{"compound": "a-In–Ga–Zn–O with cation ratio In:Ga:Zn = 2:3:1", "system": "Zn atom (bonded to 4 O at 1.93 to 2.06 Å), pristine structure from quench run 8", "method": "r2SCAN", "remark": "such values missed their lab check; a learned potential made the glass", "C_Q(⁶⁷Zn) [MHz]": 19.2, "EFG asymmetry parameter η": 0.17}
{"compound": "In-Zn-O in the amorphous phase (In:Zn at. ratio 5:1)", "system": "Zn atom (bonded to 5 O; 2.87 Å from the defect) at an O vacancy holding two H (charge 0; as two H on metals; the missing O was bonded to 3 In; nearest metals In at 2.0 Å, In at 2.3 Å, In at 2.5 Å, Zn at 2.9 Å and In at 3.4 Å)", "method": "LAK on r²SCAN geometries", "remark": "such values missed their lab check; a learned potential made the glass", "C_Q(⁶⁷Zn) [MHz]": 17.2}
{"compound": "Ga-Zn-O in the amorphous phase (Ga:Zn at. ratio 1:1)", "system": "Zn atom (bonded to 4 O; 2.68 Å from the defect) at an O vacancy holding one H (charge -1; as H on metal; the missing O was bonded to 1 Ga and 3 Zn; nearest metals Ga at 1.8 Å, Zn at 2.6 Å, Zn at 2.6 Å, Zn at 2.7 Å and Ga at 2.8 Å)", "method": "r2SCAN", "remark": "such values missed their lab check; a learned potential made the glass; metals trap two of the electrons; includes a lasting rearrangement of the glass", "C_Q(⁶⁷Zn) [MHz]": 30.7, "EFG asymmetry parameter η": 0.68}
{"compound": "a-In–Ga–Zn–O with cation ratio In:Ga:Zn = 3:2:1", "system": "Zn atom (bonded to 4 O; 2.76 Å from the defect) at an O vacancy holding one H (charge -1; as H on metal; the missing O was bonded to 2 In and 2 Ga; nearest metals Ga at 1.6 Å, In at 2.1 Å, Ga at 2.2 Å, In at 2.8 Å and Zn at 3.4 Å)", "method": "r2SCAN", "remark": "such values missed their lab check; a learned potential made the glass; it may ionize in a larger cell; metals trap two of the electrons, and in HSE06 such forms are almost never as stable as charge +1", "C_Q(⁶⁷Zn) [MHz]": 11.0, "EFG asymmetry parameter η": 0.70}